First-principles data

formula  case  method  remark  result
gas-phase conversion of SnH₂(CH₃)₂ to SnH₃(CH₃) via protonolysis by H₂ with release of CH₄  -  r²SCAN-D4//ωB97X-D3(BJ)  -  enthalpy change of the reaction at 298 K -34.3 kJ mol⁻¹
the gas-phase oxidative addition Ir(CH2CHCH2)(CO)2 + SiH2Cl2 → Ir(CH2CHCH2)(SiH2Cl)Cl(CO)2  -  PW6B95-D3(BJ)//ωB97X-D3(BJ)  the same calculation in ωB97M-V missed its lab check on transition metals' reaction enthalpies; the path may end in a higher isomer of the product  enthalpy change of the reaction at 298 K -29.1 kJ mol⁻¹
gas-phase reaction cyclo[C(CHCHO)CHCHCHCH] → cyclo[C(CHCO)CHCHCHCH] + H  -  ωB97M(2)//PBE0-D3(BJ)  -  reaction enthalpy Δ_rH at T = 298 K 310.8 kJ mol⁻¹
gas-phase conversion of GeH₃OH to GeH₂(OH)₂ via protonolysis by H₂O with release of H₂  -  PBE0-D3(BJ)//ωB97X-D3(BJ)  -  enthalpy change of the reaction at 298 K -28.9 kJ mol⁻¹
gas-phase protolysis SiH3N(CH3)2 + CH3C(O)OH → SiH2(N(CH3)2)(OC(CH3)(O)) + H2  -  PBE0-D3(BJ)//ωB97X-D3(BJ)  -  enthalpy change of the reaction at 298 K -92.0 kJ mol⁻¹
the gas-phase protolysis MnCp2 + HBr → MnCpBr + CpH  -  r²SCAN-D4//ωB97X-D3(BJ)  the same calculation in ωB97M-V missed its lab check on transition metals' reaction enthalpies; a ground state's spin is unsure  enthalpy change of the reaction at 298 K -65.2 kJ mol⁻¹
exchange reaction MoH(O)₂I(g) + SiH₄(g) → MoH₂(O)₂(g) + SiH₃I(g)  -  PW6B95-D3(BJ)//ωB97X-D3(BJ)  not checked against measurements  enthalpy change of the reaction at 298 K 77.4 kJ mol⁻¹
the gas-phase silylation MoO2Br2 + Si2Cl6 → MoO2(SiCl3)Br + SiBrCl3  -  CCSD(T)//ωB97X-D3(BJ)  not checked against measurements; a species has a lower, rearranged form  enthalpy change of the reaction at 298 K 37.3 kJ mol⁻¹
gas-phase protolysis Co(EtCp)2 + N2H4 → Co(NH2NH)(EtCp) + EtCpH  EtCpH: 1-ethylcyclopentadiene  ωB97M-V//ωB97X-D3(BJ)  this method missed its lab check on transition metals' reaction enthalpies  enthalpy change of the reaction at 298 K 103.0 kJ mol⁻¹; Gibbs free energy of the products relative to the reactants at 100 °C and 1 bar 91.0 kJ mol⁻¹; Gibbs free energy of the products relative to the reactants at 200 °C and 1 bar 88.3 kJ mol⁻¹; Gibbs free energy of the products relative to the reactants at 300 °C and 1 bar 85.7 kJ mol⁻¹; Gibbs free energy of the products relative to the reactants at 400 °C and 1 bar 83.2 kJ mol⁻¹
the gas-phase ligand exchange WH3(O)Cl + SiH4 → WH4(O) + SiH3Cl  -  CCSD(T)//ωB97X-D3(BJ)  not checked against measurements  enthalpy change of the reaction at 298 K 113.1 kJ mol⁻¹
gas-phase protolysis Pt(CH3)2(cod) + (CH3)2NNH2 → Pt(CH3N(CH3)NH)(CH3)(cod) + CH4  cod: 1,5-cyclooctadiene  PBE0-D3(BJ)//ωB97X-D3(BJ)  the same calculation in ωB97M-V missed its lab check on transition metals' reaction enthalpies  enthalpy change of the reaction at 298 K -41.3 kJ mol⁻¹
formation of Ir(CH₂CHCH₂)(NH₂)₂(CO)₃ from Ir(CH₂CHCH₂)(CO)₃ and N₂H₄ by gas-phase oxidative addition  -  ωB97M-V//ωB97X-D3(BJ)  this method missed its lab check on transition metals' reaction enthalpies  enthalpy change of the reaction at 298 K -23.6 kJ mol⁻¹; Gibbs free energy of the products relative to the reactants at 100 °C and 1 bar 34.7 kJ mol⁻¹; Gibbs free energy of the products relative to the reactants at 200 °C and 1 bar 50.1 kJ mol⁻¹; Gibbs free energy of the products relative to the reactants at 300 °C and 1 bar 65.1 kJ mol⁻¹; Gibbs free energy of the products relative to the reactants at 400 °C and 1 bar 79.9 kJ mol⁻¹
gas-phase abstraction MoHCp(CO)3 + O → MoCp(CO)3 + OH  -  PW6B95-D3(BJ)//ωB97X-D3(BJ)  the same calculation in ωB97M-V missed its lab check on transition metals' reaction enthalpies  enthalpy change of the reaction at 298 K -144.7 kJ mol⁻¹
gas-phase oxidative addition IrCp + CH4 → IrH(CH3)Cp  -  PW6B95-D3(BJ)//ωB97X-D3(BJ)  the same calculation in ωB97M-V missed its lab check on transition metals' reaction enthalpies; strong spin-orbit coupling is left out  enthalpy change of the reaction at 298 K -203.8 kJ mol⁻¹
gas-phase ligand exchange Ti(N(CH3)2)2Cl2 + Si2H6 → TiH(N(CH3)2)2Cl + SiH3SiH2Cl  -  CCSD(T)//ωB97X-D3(BJ)  not checked against measurements  enthalpy change of the reaction at 298 K 113.0 kJ mol⁻¹
gas-phase conversion of SiHCl₃ to SiHBrCl₂ via protonolysis by HBr with release of HCl  -  r²SCAN-D4//ωB97X-D3(BJ)  -  enthalpy change of the reaction at 298 K 7.3 kJ mol⁻¹
gas-phase reaction between WOF₄ and HCOOH yielding the addition product W(HCOO)(OH)F₄  -  CCSD(T)//ωB97X-D3(BJ)  not checked against measurements; a species has a lower isomer  enthalpy change of the reaction at 298 K 24.3 kJ mol⁻¹
gas-phase abstraction reaction of Si(OCH₃)₄ with NH₂ to give Si(OCH₂)(OCH₃)₃ and NH₃  -  PBE0-D3(BJ)//ωB97X-D3(BJ)  -  enthalpy change of the reaction at 298 K -44.5 kJ mol⁻¹
gas-phase ligand exchange Ir(EtCp)(CO)2 + AlH3 → IrH(CO)2 + AlH2(EtCp)  -  PBE0-D3(BJ)//ωB97X-D3(BJ)  not checked against measurements  enthalpy change of the reaction at 298 K 109.1 kJ mol⁻¹
the gas-phase abstraction MoH2Cp2 + F → MoHCp2 + HF  -  PW6B95-D3(BJ)//ωB97X-D3(BJ)  the same calculation in ωB97M-V missed its lab check on transition metals' reaction enthalpies  enthalpy change of the reaction at 298 K -279.6 kJ mol⁻¹
exchange reaction MoF₅(g) + TiCl₄(g) → MoClF₄(g) + TiCl₃F(g)  -  r²SCAN-D4//ωB97X-D3(BJ)  not checked against measurements  enthalpy change of the reaction at 298 K -28.1 kJ mol⁻¹
the gas-phase protolysis BCl3 + CH3CH2OH → BCl2OCH2CH3 + HCl  -  PBE0-D3(BJ)//ωB97X-D3(BJ)  -  enthalpy change of the reaction at 298 K -64.9 kJ mol⁻¹
the gas-phase oxidative addition RuH2(PF3)3 + CH3OH → RuH3(CH3O)(PF3)3  -  PBE0-D3(BJ)//ωB97X-D3(BJ)  the same calculation in ωB97M-V missed its lab check on transition metals' reaction enthalpies; a species has a lower, rearranged form; a species is a high-lying quintet, not what would really form  enthalpy change of the reaction at 298 K 524.6 kJ mol⁻¹
the gas-phase protolysis ReCl5 + CH3OH → Re(CH3O)Cl4 + HCl  -  CCSD(T)//ωB97X-D3(BJ)  the same calculation in ωB97M-V missed its lab check on transition metals' reaction enthalpies; strong spin-orbit coupling is left out  enthalpy change of the reaction at 298 K -33.1 kJ mol⁻¹
formation of Ir(C₂H₅)ClI(CO)₃ from IrCl(CO)₃ and CH₃CH₂I by gas-phase oxidative addition  -  ωB97M-V//ωB97X-D3(BJ)  this method missed its lab check on transition metals' reaction enthalpies  enthalpy change of the reaction at 298 K -52.7 kJ mol⁻¹; Gibbs free energy of the products relative to the reactants at 100 °C and 1 bar 15.4 kJ mol⁻¹; Gibbs free energy of the products relative to the reactants at 200 °C and 1 bar 34.1 kJ mol⁻¹; Gibbs free energy of the products relative to the reactants at 300 °C and 1 bar 52.6 kJ mol⁻¹; Gibbs free energy of the products relative to the reactants at 400 °C and 1 bar 70.9 kJ mol⁻¹
homogeneous gas-phase reaction of CrO₂Cl₂ with SiH₃N(CH₃)₂ producing CrO₂(N(CH₃)₂)Cl with release of SiH₃Cl  -  PBE0-D3(BJ)//ωB97X-D3(BJ)  not checked against measurements  enthalpy change of the reaction at 298 K -69.2 kJ mol⁻¹
gas-phase insertion Pt(MeCp)(CH3)3 + SiHCl → Pt(SiHClCH3)(MeCp)(CH3)2  -  ωB97M-V//ωB97X-D3(BJ)  this method missed its lab check on transition metals' reaction enthalpies  enthalpy change of the reaction at 298 K -332.4 kJ mol⁻¹; Gibbs free energy of the products relative to the reactants at 100 °C and 1 bar -263.5 kJ mol⁻¹; Gibbs free energy of the products relative to the reactants at 200 °C and 1 bar -245.0 kJ mol⁻¹; Gibbs free energy of the products relative to the reactants at 300 °C and 1 bar -226.7 kJ mol⁻¹; Gibbs free energy of the products relative to the reactants at 400 °C and 1 bar -208.6 kJ mol⁻¹
exchange reaction TiH₃Br(g) + AlH₃(g) → TiH₄(g) + AlH₂Br(g)  -  PW6B95-D3(BJ)//ωB97X-D3(BJ)  not checked against measurements  enthalpy change of the reaction at 298 K 51.9 kJ mol⁻¹
exchange reaction TaBr₅(g) + BCl₃(g) → TaBr₄Cl(g) + BBrCl₂(g)  -  ωB97M-V//ωB97X-D3(BJ)  not checked against measurements  enthalpy change of the reaction at 298 K 7.6 kJ mol⁻¹; Gibbs free energy of the products relative to the reactants at 100 °C and 1 bar 1.0 kJ mol⁻¹; Gibbs free energy of the products relative to the reactants at 200 °C and 1 bar -1.0 kJ mol⁻¹; Gibbs free energy of the products relative to the reactants at 300 °C and 1 bar -3.0 kJ mol⁻¹; Gibbs free energy of the products relative to the reactants at 400 °C and 1 bar -5.0 kJ mol⁻¹
gas-phase oxidative addition Rh(hfac)(CO) + SiH₂Cl₂ → Rh(SiH₂Cl)(hfac)Cl(CO), hfac = 1,1,1,5,5,5-hexafluoropentane-2,4-dionate  hfac: hexafluoroacetylacetonate  r²SCAN-D4//ωB97X-D3(BJ)  the same calculation in ωB97M-V missed its lab check on transition metals' reaction enthalpies  enthalpy change of the reaction at 298 K -130.0 kJ mol⁻¹
gas-phase conversion of Sn(OH)Cl to Sn(OH)₂ via protonolysis by H₂O with release of HCl  -  r²SCAN-D4//ωB97X-D3(BJ)  -  enthalpy change of the reaction at 298 K 63.3 kJ mol⁻¹
Sb(N(CH₃)₂)3(g) + HI(g) → Sb(N(CH₃)₂)2I(g) + HN(CH₃)₂(g)  -  PBE0-D3(BJ)//ωB97X-D3(BJ)  -  enthalpy change of the reaction at 298 K -107.2 kJ mol⁻¹